Formula & Symmetry & System & Functional & Shear modulus [GPa] & Young's modulus [GPa] \\
\hline
Sr5B2C4 & P4/m & - & r²SCAN+rVV10 & 14 & 39 \\
MgScTiS4 & Pm & - & r²SCAN & 28 & 76 \\
FeRu3Al2 & P-3m1 & - & r²SCAN & 129 & 325 \\
KBaBi$_{2}$CrTc$_{3}$O$_{12}$ & R3 & - & r²SCAN & 77 & 194 \\
Os$_{6}$B$_{5}$ (osmium boride) & P6$_{3}$/mmc & NSP calculation & r²SCAN & 229 & 572 \\
B$_{6}$O$_{3}$N$_{4}$ & Fdd2 & - & r²SCAN & 47 & 120 \\
Mn(N$_{2}$H$_{4}$)(SO$_{4}$) & Pccn & - & r²SCAN & 24 & 59 \\
Co6Ni4Pd3Cu11 & I4/mmm & - & r²SCAN & 69 & 185 \\
MAX-phase Cr$_{2}$GaN & - & - & GGA-PBEsol & 87 & 225 \\
SrCoAs$_{2}$O$_{7}$ & P2$_{1}$/c & - & r²SCAN+U & 34 & 86 \\
CdGeN2 & Pna21 & - & r²SCAN & 76 & 196 \\
Mn$_{3}$Be$_{3}$C (manganese beryllium carbide) & Fd$\bar{3}$m & - & r²SCAN & 129 & 295 \\
Sr$_{3}$As$_{4}$O$_{12}$I$_{2}$ & P$\bar{3}$ & - & r²SCAN+rVV10 & 27 & 68 \\
RbInTe$_{2}$ (rubidium indium telluride) & C2/c & - & r²SCAN+rVV10 & 5 & 14 \\
MoCrC2 & Pmm2 & - & GGA-PBEsol & 250 & 611 \\
Co9NaSi4 & I4/mcm, No. 140 & - & r²SCAN & 54 & 147 \\
LaMgSi2 & I41/amd & - & r²SCAN & 58 & 138 \\
Ca3LaAs3 & R3c & - & r²SCAN+rVV10 & 32 & 80 \\
MoMn$_{3}$Al$_{2}$C$_{2}$ (molybdenum manganese aluminum carbide) & P3m1 & - & r²SCAN & 107 & 263 \\
TcNi2B2 & C2/m & - & r²SCAN & 103 & 275 \\
Heusler Pd$_{2}$TiIn & - & - & r²SCAN & 32 & 90 \\
Be2Nb2O7 & P-1 & - & GGA-PBEsol & 83 & 214 \\
Fe2Ti4N3 & P4/mmm & - & GGA-PBEsol & 173 & 428 \\
AlRuO4 & P2/c & - & r²SCAN+U & 131 & 332 \\
KGaH4 & Pnma & - & r²SCAN & 7 & 19 \\
magnesium germanium phosphide (MgGeP$_{2}$) & Pna2$_{1}$ & - & r²SCAN & 35 & 89 \\
LaRu3V2O14 & C2 & - & r²SCAN+U & 55 & 139 \\
rhombohedral antimony selenide & R$\bar{3}$m & - & r²SCAN+rVV10 & 22 & 55 \\
RaTe$_{3}$ (radium telluride) & P$\bar{4}$2$_{1}$m & - & r²SCAN+rVV10 & 19 & 46 \\
BaTcO3 & Pm-3m & - & r²SCAN & 103 & 259 \\
GeV$_{2}$S$_{4}$ & P$\bar{3}$m1 & - & r²SCAN & 39 & 99 \\
Y$_{2}$Rh$_{2}$IrAuHg$_{2}$ & Pmmm & - & r²SCAN+rVV10 & 51.2 & 137 \\